[LAK ΔSCF on r2SCAN geometries] a-InGaZnO (In:Ga:Zn = 10:1:1), In atom (neighbours O at 2.13, 2.13, 2.18, 2.22, 2.23 and 2.29 Å; nearest metal Ga at 3.10 Å), undefected host, quenched structure no. 2 (remark: not checked against measurements; a learned potential made the glass): core-level In 3d binding-energy shift (relative to its element's mean in the defect-free film) = 0.17 eV
[LDA on r2SCAN+rVV10 geometries] slab model of the orthorhombic Pca21 HfO₂ (001) surface (free-standing, 6 cation layers), polar axis c, with 1 × (3 O replaced by 2 N) on each face per 26 Å² cell, faces named by its polarization as cut (remark: not checked against measurements; the film left that phase as it relaxed, and what it became depends on the search; rough, as the bare film leaves this phase): energy change from the bare film (per 3 O replaced by 2 N, taking up NH3 and giving off H2O, negative if favorable) = 5.475 eV
[r2SCAN ΔSCF on r2SCAN+rVV10 geometries] Ru(0001), with a quarter layer of O in hcp hollows (2×2), C atom (bonded to H, O and C) of intact adsorbed MeCHO, coverage 0.99 per nm²: core-level C 1s binding energy (from the Fermi level, calibrated to one measured line) = 285.56 eV
[PBEsol on HSE06 geometries] HfO₂/SiO₂ on Si₀.₇₅Ge₀.₂₅(001) pseudomorphically strained to Si, mean line of the regular Si atoms inside the Si0.75Ge0.25 in a stack (remark: one small model of the interface; the alloy is an ordered stand-in; the frozen core made Si's shifts 12% too large in test molecules): standard deviation over atoms of the initial-state Si 2p shift = 0.08 eV
[ωB97M-V//ωB97X-D3(BJ)] gaseous CH3CHNC(N(CH3)2)NHCH(CH3)2 (remark: not checked against measurements): adiabatic electron affinity = 0.00 eV
[r2SCAN meta-GGA] wurtzite AlN in P63mc, interstitial C, charge +2, C3v symmetry, atom: the defect's C, with 1 N and 1 Al as neighbours: single-atom (Einstein) wavenumber (stiffest axis, with all other atoms held) = 1544 cm-1, single-atom (Einstein) wavenumber (middle axis, with all other atoms held) = 373 cm-1, single-atom (Einstein) wavenumber (softest axis, with all other atoms held) = 372 cm-1
[r2SCAN-D4//ωB97X-D3(BJ)] gas-phase dissociative electron attachment e⁻ + GaMe2(Me-amd) → GaMe(Me-amd) + CH3⁻, Me-amd: N,N'-dimethylacetamidinato (remark: not checked against measurements): thermochemical threshold energy at 0 K = 3.17 eV
[B2GP-PLYP-D3(BJ)//ωB97X-D3(BJ)] gaseous GeMe(OMe), name: methoxo(methyl)germanium (remark: not checked against measurements): vertical ionization energy = 8.55 eV, adiabatic ionization energy = 8.17 eV, vertical electron affinity = 0.13 eV, adiabatic electron affinity = 0.33 eV, anion vertical detachment energy = 0.47 eV
[HSE06 hybrid DFT] Si-I, substitutional arsenic atom adjacent to a substitutional carbon atom (As_Si–C_Si), lowest-energy configuration for each charge state (remark: the pair may not be bound): relaxation volume (charge 0) = -16.2 Å³, slope of the formation energy with tensile biaxial strain in the (001) plane (charge 0) = 124 meV/%, slope of the formation energy with tensile strain under uniaxial stress along [110] (charge 0, minimum over orientations) = 3 meV/%, slope of the formation energy with tensile strain under uniaxial stress along [110] (charge 0, maximum over orientations) = 114 meV/%
[r2SCAN on PBEsol geometries] non-crystalline Ta₃₆Al₅₄N₁₀, generated by melt quenching (remark: a learned potential made the glass): density of states at the Fermi level = 0.43 states/(eV atom)
[ωB97M-V//ωB97X-D3(BJ)] the gas-phase reaction CH3C(O)OH + cyclo[CH2SiH2CH2SiH2] → CH3SiH2CH2SiH2OC(CH3)O, second reactant: a molecular model of a carbosilane ring of two Si; surface modeled: a low-k organosilicate (remark: not checked against measurements): reaction enthalpy at 298 K = -175.3 kJ/mol, Gibbs energy of reaction at 100 °C and 1 bar = -118.9 kJ/mol, Gibbs energy of reaction at 200 °C and 1 bar = -103.0 kJ/mol, Gibbs energy of reaction at 300 °C and 1 bar = -87.2 kJ/mol, Gibbs energy of reaction at 400 °C and 1 bar = -71.4 kJ/mol
[r2SCAN+rVV10] Sc-substituted wurtzite AlN (33.3% cation-site substitution), (0001) film, -1% biaxial strain, one Al₃₂Sc₁₆N₄₈ SQS, single-domain: clamped-ion piezoelectric constant e33 = -0.58 C/m², internal-strain part of the piezoelectric constant e33 = 2.74 C/m², clamped-ion elastic constant C33 = 377 GPa
[RPBE//rev-vdW-DF2] surface reaction Si₃H₈(a) → SiH₃SiH₂(a) + SiH₃(a) on NiSi(010) terminated by both Ni and Si atoms (cell with b < a < c): energy of the transition state relative to the gas-phase reactant = 0.40 eV
[r2SCAN meta-GGA] asymmetric 44.4° grain boundary (1 -11 5)/(-1 -1 1) (Σ21) in bcc W: excess volume per area = 0.31 Å, shortest W-W distance = 2.48 Å
[CCSD(T)//ωB97X-D3(BJ)] the gas-phase dissociative electron attachment e⁻ + GaBr3(C2H4) → GaBr3⁻ + C2H4 (remark: not checked against measurements): thermochemical threshold energy at 0 K = -1.61 eV
[r2SCAN meta-GGA] Pca2₁ Hf₀.₅Zr₀.₅O₂ with 6.25% Sc on cation sites and 3.12% F on anion sites, stress-free, one Hf₁₅Zr₁₅Sc₂O₆₂F₂ SQS, monodomain, 1 = long axis, 3 = polarization direction with fluorite as the nonpolar reference (remark: not checked against measurements): elastic constant C44 = 89 GPa, elastic constant C55 = 86 GPa, elastic constant C66 = 124 GPa